Formula, Space group, Case, Functional, Remark, Result
MnSSe, P2/m, -, LDA (VWN), -, total magnetic moment per atom 0.87 Bohr magnetons per atom
Ga2AlP3, P3m1, -, r2SCAN, -, formation enthalpy -0.60 eV/atom
MnFe2PtPd8, Pmm2, -, PET-OMat-S (machine-learned potential), -, min. optical phonon freq. at Γ (imag. as negative) 68.35 cm-1
trigonal BaCa2F6, P-3m1, "(0001) biaxial strain, ε = +0.8%", PET-OMAD-S+D3(BJ) (machine-learned potential), -, elastic strain energy 0.652 meV/atom; ⟨σ∥⟩ (tension positive) 0.869 GPa
tetragonal SrTiO3, -, uniaxial strain ∥ [001]: -1%, PBEsol, -, min. optical phonon freq. at Γ (imag. as negative) -90.18 cm-1
tetragonal PbSnO2, P4mm, uniaxial strain ∥ [110]: +0.5%, LDA, -, elastic strain energy 0.197 meV/atom; uniaxial stress σ (positive in tension) 0.696 GPa
orthorhombic Mn3CoNi4, Cmmm, "(001) biaxial strain, ε = +1.6%", vdW-DF, -, DOS within ~0.2 eV of EF 0.840 states/eV per atom; spin polarization near the Fermi level -40.97 %; highest spin moment of any atom 3.418 Bohr magnetons
rhombohedral CuNbO3, R-3c, -, SCAN, doubtful, mh* (harmonic average over directions) 2.426 m_0